DFT results

When Cs2Ac2IrO7 [R-3c] is calculated with r²SCAN, the electric field gradient V_zz at Ir is 5.92 ×10²¹ V/m², the Ir-site field-gradient asymmetry parameter is 0.02, the magnitude of e²qQ/h at the Ir site is 117 MHz and the Ir NQR frequency ν_NQR (highest line) is 58.4 MHz.
When ordered Mg0.2Zn0.8Se [P3m1] is calculated with r2SCAN with spin–orbit coupling, the intrinsic thermopower at 900 K is -855 μV K⁻¹.
When recoil-free γ-ray resonance absorption by osmium-189 in V6ReOs [P4/mmm] is calculated with r²SCAN, the Mössbauer quadrupole coupling of osmium is 0.28 mm/s, the electric field gradient V_zz at Os is 0.40 ×10²¹ V/m² and the Os-site field-gradient asymmetry parameter is 0.00.
We ran r2SCAN with spin–orbit coupling on NbV3Mn4 [Pmmm] and found that its MAE/V is 0.088 MJ/m³ and its magnetocrystalline energy is 0.0087 meV per magnetic atom.
We ran r2SCAN+U+rVV10 on Tl2Hg2NiCl8 [C2/m] and found that its net magnetization is 0.00 μ_B/atom.
When conduction electrons in sodium tetrachlorogallate [P212121] is calculated with r2SCAN with spin–orbit coupling, the thermoelectric power (TEP) at 300 K with doping of 1e+21 per cubic centimetre is -12 μV K⁻¹.
We ran r²SCAN on CuAuSn6 [C2/m] and found that its magnitude of e²qQ/h at the Au site is 108 MHz and its Au NQR frequency ν_NQR (highest line) is 54.9 MHz.
When recoil-free γ-ray resonance absorption by iridium-193 in La2Ir2Ag [Immm] is calculated with r²SCAN, the Ir quadrupole splitting is 4.75 mm/s, the electric field gradient V_zz at Ir is 28.4 ×10²¹ V/m² and the Ir-site field-gradient asymmetry parameter is 0.73.
When BaIrV2O8 [P-3] is calculated with r²SCAN, the absolute value of the spin moment μ_S at the Ir site (SOC included) is 0.03 Bohr magnetons.
When CeGa6 [P4/nbm] is calculated with r²SCAN, the average Bader volume per Ce atom is 22.2 Å³ and the average Bader volume per Ga atom is 19.5 Å³.
When La2Mn2Ni15 [R-3m] is calculated with r2SCAN with spin–orbit coupling, the lanthanum orbital moment m_orb for S ∥ c is -0.011 Bohr magnetons, the manganese orbital moment m_orb for S ∥ c is 0.017 Bohr magnetons, the orbital moment per La atom (M ∥ a) is -0.008 Bohr magnetons and the orbital moment per Mn atom (M ∥ a) is 0.012 Bohr magnetons.
We ran r2SCAN shifted to the HSE06 gap on Ag2Sb2S5 [P-1] and found that its α at 589 nm (direct transitions only) is 18 per μm.